Simulation summary

A Si dangling bond (backed by three Si, a centre of the Pb family) near the interface of SiO2 on Si(001) (model 2) (1.1 Å into the Si from interface 1) was studied in HISS (remark: one site in one model; shallow levels aren't counted), where its stable charge state q for E_F = E_V (Si) equals 0.00 e and its stable charge q with the Fermi energy at the bottom of the Si conduction band equals -1 e.

Within TASK, an O vacancy near the interface of HfO2/SiO2 on Si(110) (1.5 Å into the amorphous HfO2 from interface 2, the first interface of SiO2 with HfO2, at a site bonded to 3 Hf) (remark: one site in one model; shallow levels aren't counted; a lower structure may be missing) is found to have a stable charge state q for E_F = E_V (Si) of 2 e and a stable charge q with the Fermi energy at the bottom of the Si conduction band of 0.00 e.